[RPA@r2SCAN] rock-salt HgO [Fm-3m]: ΔE relative to P3221 = 128.9 meV per atom